Within r2SCAN+rVV10, BeSiS3 (I-42d) is found to have a density of 2.48 g/cm³, an energy above competing phases of 42 meV/atom and a cohesive energy of 4.49 eV/atom. In experiments on TiO2 (anatase, I41/amd), the thermal conductivity is 5.7 W/(m K) (300 nm polycrystalline sputtered film, through-thickness, electrical conductivity below 3 S/m, pulsed light heating thermoreflectance). Within Boltzmann equation in r2SCAN, anatase TiO<sub>2</sub> (I4<sub>1</sub>/amd) (temperature: 300) is found to have a mean lattice thermal conductivity in r2SCAN at 300 K of 9.9 W/(m K), a lattice thermal conductivity in its worst direction at 300 K by the Boltzmann equation in r2SCAN of 5.79 W/(m K), a ratio of the best direction's lattice thermal conductivity to the worst's at 300 K by the Boltzmann equation in r2SCAN of 2.06, a mean width of the phonons, as a share of their frequency, at 300 K by the Boltzmann equation in r2SCAN of 3.90 % and a share of the lattice thermal conductivity that is tunnelling between modes at 300 K by the Boltzmann equation in r2SCAN of 6.00 %. Within DD-RSH-CAM with spin-orbit coupling, Na2BeSe2 (Ibam) is found to have a theoretical band gap of 4.8 eV. Within r2SCAN+rVV10, PtSiS (Pca2<sub>1</sub>) is found to have a net moment of 0.0 μB/atom. Within r²SCAN, NbTi<sub>7</sub>N<sub>8</sub>(10-11) (P6<sub>3</sub>/mmc) is found to have a surface energy of 2.7 J/m2. Within r²SCAN, W<sub>8</sub>N (Fmm2) is found to have an energy of formation of 0.0 eV/atom. When GaN (F-43m) is measured, the band gap is 3.28 eV (zincblende). zincblende GaN (F-43m) (start: r²SCAN) was studied in G0W0 from r2SCAN, where its least direct gap by G0W0 from r2SCAN equals 3.29 eV and its excess of the least direct gap over the band gap by G0W0 from r2SCAN equals 0.00 eV. Within HSE, SrBa<sub>2</sub>TeO<sub>6</sub> (C2/m) is found to have a net moment of 0.0 μB/atom. ordered SnTe<sub>0.25</sub>Se<sub>0.75</sub> (Pm) (temperature: 900, bands: hse06, carriers: electrons, doping: 19) was studied in r2SCAN's bands fitted to HSE06's (with spin-orbit coupling), where its band gap of the bands used, in HSE06 with spin-orbit coupling equals 0.76 eV. MgCu<sub>2</sub>K<sub>3</sub>F<sub>9</sub> (P4/nbm) was studied in r²SCAN, where its largest atomic moment equals 0.75 μB, its magnetisation equals 0.00 T and its lead of parallel spins over the best other order equals -25 meV per magnetic atom. Within r²SCAN, AlV<sub>3</sub>Zr<sub>2</sub>(11-23) (P6<sub>3</sub>/mmc) is found to have a surface energy of 2.0 J/m2. Within HSE, SnZr<sub>3</sub>O<sub>8</sub> (P1) is found to have an energy of formation of -3.1 eV/atom. Within r2SCAN+U, V<sub>4</sub>Sr<sub>4</sub>O<sub>11</sub> (Pm) is found to have a density of 5.13 g/cm³ and an energy above competing phases of 31 meV/atom. CsNaY<sub>3</sub>O<sub>2</sub>F<sub>9</sub>(10-10) (P-6m2) was studied in r2SCAN+rVV10, where its surface energy equals 0.7 J/m2. rhombohedral SrCdO2 (R-3m) (temperature: 600, bands: hse06, doping: 21) was studied in Boltzmann transport with scattering in proportion to the density of states (r2SCAN's bands fitted to HSE06's, with spin-orbit coupling), where its Seebeck coefficient with 10²¹ holes per cm³ at 600 K, with scattering in proportion to the density of states equals 228 μV/K. Rb<sub>3</sub>HgO<sub>5</sub>P (Cm) was studied in HSE, where its theoretical least direct gap equals 4.18 eV. VCrON (Pmm2) was studied in r²SCAN, where its bulk modulus equals 219 GPa. Within r2SCAN+U, Au<sub>2</sub>NiGeO<sub>4</sub> (P2/m) is found to have a net moment of 0.0 μB/atom. Within r2SCAN+U, MoTl<sub>3</sub>F<sub>6</sub> (R-3) is found to have a shear modulus of 8 GPa and a Young's modulus of 21 GPa. K2V3O8 (P4bm) was studied in HSE (remark: the magnetic order is undecided), where its net moment equals 0.1 μB/atom. Within r²SCAN, Li19Cu2Zn3Si8 (R3m) is found to have a width of the hyperbolic range of photon energy of 0.00 eV, a chroma C* of 9, a lightness L* of 64, a redness a* of 1, a yellowness b* of -9 and a least plasma energy over polarisations of 0.84 eV. V<sub>2</sub>TiO<sub>4</sub> (Fd-3m) was studied in r2SCAN+U, where its largest atomic moment equals 2.13 μB, its magnetisation equals 0.00 T and its lead of parallel spins over the best other order equals -210 meV per magnetic atom. Within r²SCAN, CdPrRbS<sub>3</sub> (P6<sub>3</sub>mc) is found to have an electronic permittivity by r2SCAN of 4.78. Measurements on Al2Si2O7 (metakaolinite) find a density of 2.6 g/cm³ (298 K). Within HSE, Al2Si2O7 (P21/c) is found to have a theoretical least direct gap of 7.12 eV, a density of 3.22 g/cm³ and an energy above competing phases of 49 meV/atom. Within r²SCAN, the (110) surface of MgCo2O4 (P4122) is found to have an ionization energy of 5.0 eV. Pt<sub>18</sub>Pd<sub>15</sub>CdSe<sub>30</sub> (P-43m) was studied in r²SCAN, where its bulk modulus equals 117 GPa. Within r2SCAN+DMFT at 600 K, paramagnetic, with an assumed rate for phonons, BaRu2O8 (C2/m) is found to have a resistivity at 600 K by DMFT of 615 μΩ cm and a Seebeck coefficient at 600 K by DMFT of -37 μV/K. AuIr<sub>9</sub>Zr<sub>8</sub>Sc<sub>2</sub>Sb<sub>10</sub>(010) (Cm) was studied in r2SCAN+rVV10, where its ionization energy equals 4.2 eV. Within strained cells' levels (r2SCAN, without spin-orbit coupling), Cu2O3 (Fdd2) (temperature: 900, bands: hse06, carriers: electrons, doping: 19) is found to have an electrons' deformation potential of 2.4 eV. NaIO<sub>3</sub> (R3c) was studied in G0W0 from r2SCAN (with r2SCAN's spin-orbit coupling added), where its theoretical least direct gap by G0W0 with spin-orbit coupling equals 4.92 eV and its theoretical excess of the least direct gap over the band gap by G0W0 with spin-orbit coupling equals 0.00 eV. NaK<sub>2</sub>P (R3m) was studied in r²SCAN, where its bulk modulus equals 13 GPa. As measured, Al2MgO4 (Fd-3m) has a formation enthalpy of -2299.1 kJ/mol, or -3.4041 eV/atom (298.15 K, oxide melt solution calorimetry). inverse spinel Al<sub>2</sub>MgO<sub>4</sub> (P4<sub>1</sub>22) was studied in r²SCAN, where its energy of formation equals -3.2 eV/atom.